DFT results

Task: estimate the r²SCAN result for Ba4Mg2CuAuSn4 [Imm2, orthorhombic].
Answer: density of states within about 0.4 eV of the Fermi energy 0.694 states/eV per atom

Q: What does GGA-PBEsol give for the Ba-Cd compound Ba4Cd [P-1, triclinic]?
A: The density of states within about 0.4 eV of the Fermi energy is 1.292 states/eV per atom and the maximum zone-centre vibrational frequency of the computational cell is 89.79 cm⁻¹.

Q: What does LDA give for Ge3Bi2Se2Te4 [R3m]?
A: The density of states within about 0.4 eV of the Fermi energy is 0.225 states/eV per atom.

Q: What does GGA-PBEsol give for the Nb-Ni-Ru compound Nb8Ni3Ru [C2/m, monoclinic] (-1% biaxial strain in the (001) plane)?
A: The density of states within about 0.4 eV of the Fermi energy is 0.977 states/eV per atom, the total energy per atom referenced to zero strain is 2.637 meV/atom and the direction-averaged in-plane stress σ_ip (positive for tension) is -2.632 GPa.

Q: What does r²SCAN give for Cu2Al3GaO8 [R-3m] (remark: doubtful: the cell's symmetry or starting geometry may have kept it from a lower structure)?
A: The density of states within about 0.4 eV of the Fermi energy is 0.331 states/eV per atom and the maximum zone-centre vibrational frequency of the computational cell is 736.4 cm⁻¹.

Q: What does r2SCAN+rVV10 give for Sn3BiSbSe6 [P312]?
A: The density of states within about 0.4 eV of the Fermi energy is 0.141 states/eV per atom.

Task: estimate the HSE12 result for the Sr-Au-Al compound SrAu2Al3 [P6/mmm, hexagonal].
Answer: density of states within about 0.4 eV of the Fermi energy 0.260 states/eV per atom and maximum zone-centre vibrational frequency of the computational cell 361.1 cm⁻¹

Task: estimate the r2SCAN+SOC result for Mo2RhAl9 [P312].
Answer: density of states within about 0.4 eV of the Fermi energy 0.326 states/eV per atom

Q: What does r²SCAN give for Nb3CuAu2Zn6 [Cmmm] (-2.4% uniaxial strain along [010])?
A: The density of states within about 0.4 eV of the Fermi energy is 0.381 states/eV per atom and the uniaxial stress σ (positive in tension) is -1.912 GPa.

Q: What does HSEsol give for the Cr-Re-Fe-Al compound CrReFeAl [Pmmm, orthorhombic]?
A: The density of states within about 0.4 eV of the Fermi energy is 0.381 states/eV per atom and the maximum zone-centre vibrational frequency of the computational cell is 465.8 cm⁻¹.

Q: What does r²SCAN give for TaCr2S6 [C2/m]?
A: The density of states within about 0.4 eV of the Fermi energy is 0.420 states/eV per atom, the near-E_F spin polarization is 69.23 % and the largest atomic spin magnetic moment is 2.691 Bohr magnetons.

Task: estimate the r2SCAN+SOC result for V3Zn6Al2Ga [C2/m] (-0.75% biaxial strain in the (001) plane).
Answer: density of states within about 0.4 eV of the Fermi energy 0.327 states/eV per atom, total energy per atom referenced to zero strain 1.406 meV/atom and direction-averaged in-plane stress σ_ip (positive for tension) -2.284 GPa

Task: estimate the r²SCAN result for the Ta-V compound TaV [P4/nmm, tetragonal] (2 + 2 superlattice).
Answer: density of states within about 0.4 eV of the Fermi energy 1.404 states/eV per atom, unscreened plasma energy averaged over polarisation directions 6.966 eV, ω_p (basal plane) 7.231 eV, c-axis unscreened plasma energy 6.404 eV, mean ρ_0 × λ over crystal directions 4.671 10⁻¹⁶ Ω m² and ρλ figure of merit for basal-plane transport 4.339 10⁻¹⁶ Ω m²

Task: estimate the LDA result for the Hf-In compound Hf4In [Immm, orthorhombic].
Answer: density of states within about 0.4 eV of the Fermi energy 1.061 states/eV per atom

Q: What does r²SCAN give for the Li-Ag-Cu compound Li2AgCu2 [I4/mmm, tetragonal]?
A: The density of states within about 0.4 eV of the Fermi energy is 0.278 states/eV per atom and the maximum zone-centre vibrational frequency of the computational cell is 406.3 cm⁻¹.

Task: estimate the OFR2 result for Ti4ZnCoN2 (titanium zinc cobalt nitride) [Amm2, orthorhombic].
Answer: density of states within about 0.4 eV of the Fermi energy 0.628 states/eV per atom

Task: estimate the MS1 result for the Zr-Au-Cu-Zn compound ZrAu2CuZn2 [C2/m, monoclinic].
Answer: density of states within about 0.4 eV of the Fermi energy 0.493 states/eV per atom

Q: What does MS-B86bl give for Ba2In6BiSb (barium indium bismuth antimonide) [Amm2, orthorhombic]?
A: The density of states within about 0.4 eV of the Fermi energy is 0.435 states/eV per atom.

Task: estimate the r²SCAN result for the Ta-Nb-W-Mn compound TaNbWMn [Imm2, orthorhombic].
Answer: density of states within about 0.4 eV of the Fermi energy 0.628 states/eV per atom and maximum zone-centre vibrational frequency of the computational cell 241.8 cm⁻¹

Task: estimate the HSE result for MoAuSe4 (molybdenum gold selenide) [P2/m, monoclinic].
Answer: density of states within about 0.4 eV of the Fermi energy 0.375 states/eV per atom and maximum zone-centre vibrational frequency of the computational cell 270.1 cm⁻¹

Task: estimate the rVV10 result for the Ba-Mg-Au-Ag compound BaMg2AuAg [Fmm2, orthorhombic].
Answer: density of states within about 0.4 eV of the Fermi energy 0.524 states/eV per atom

Task: estimate the BLYP result for HfMoGe [Pnma] (+1% biaxial strain in the (010) plane).
Answer: density of states within about 0.4 eV of the Fermi energy 0.509 states/eV per atom, total energy per atom referenced to zero strain 2.676 meV/atom and direction-averaged in-plane stress σ_ip (positive for tension) 2.182 GPa

Q: What does r²SCAN give for ScCo2BSi [Fmm2]?
A: The density of states within about 0.4 eV of the Fermi energy is 0.408 states/eV per atom.

Q: What does r2SCAN+D3(BJ)+SOC give for Sc3Hf2ZrP6 (scandium hafnium zirconium phosphide) [C2/m, monoclinic]?
A: The density of states within about 0.4 eV of the Fermi energy is 0.339 states/eV per atom.

Q: What does r2SCAN+rVV10 give for LaCo2SbAs [Fmm2, orthorhombic]?
A: The density of states within about 0.4 eV of the Fermi energy is 0.464 states/eV per atom, the near-E_F spin polarization is -8.05 %, the largest atomic spin magnetic moment is 1.042 Bohr magnetons and the enthalpy of mixing ΔH_mix from the I4/mmm end members LaCo2As2 and LaCo2Sb2 is 11.87 meV/atom.

Task: estimate the HSE12s result for Ta5Ge (tantalum germanide) [P2/m, monoclinic].
Answer: density of states within about 0.4 eV of the Fermi energy 0.590 states/eV per atom

Task: estimate the r2SCAN+D3(BJ) result for 1T-VSe2.
Answer: density of states within about 0.4 eV of the Fermi energy 0.583 states/eV per atom, near-E_F spin polarization 78.12 %, maximum zone-centre vibrational frequency of the computational cell 316.5 cm⁻¹ and largest atomic spin magnetic moment 1.294 Bohr magnetons

Task: estimate the AM05 result for Ge5C [P2_1, monoclinic].
Answer: density of states within about 0.4 eV of the Fermi energy 0.291 states/eV per atom

Task: estimate the LDA result for Cd3Al3Sb3SO2 [Cm, monoclinic].
Answer: density of states within about 0.4 eV of the Fermi energy 0.147 states/eV per atom

Q: What does HSE give for Y6AlGaSe4 (yttrium aluminum gallium selenide) [C2/m, monoclinic] (+1% biaxial strain in the (001) plane)?
A: The density of states within about 0.4 eV of the Fermi energy is 0.194 states/eV per atom, the total energy per atom referenced to zero strain is 1.731 meV/atom and the direction-averaged in-plane stress σ_ip (positive for tension) is 1.095 GPa.

Q: What does LDA give for Sc6In3PN2 [C2/m, monoclinic]?
A: The density of states within about 0.4 eV of the Fermi energy is 0.488 states/eV per atom.

Task: estimate the optB86b-vdW result for Ti2Pt2S3Se5 [Pm, monoclinic] (+2.25% uniaxial strain along [001], other dimensions held).
Answer: density of states within about 0.4 eV of the Fermi energy 0.302 states/eV per atom